Calculated properties

1. wurtzite lithium fluoride, (112̄0)-plane biaxial strain: +2%: RPBE calculated minimum direct band gap 7.958 eV [measured: unstrained LiF (NaCl structure, Fm-3m): band gap 13.6 eV]